Calculated properties

When the CH₃C adsorbate on an ε-TaN(10-11) slab with N termination is calculated with rev-vdW-DF2, the shortest C-Ta distance (adsorbate C, surface Ta) is 2.19 Å, the C–C bond length in the adsorbate is 1.52 Å and the d_max(C-H) within the adsorbate is 1.11 Å.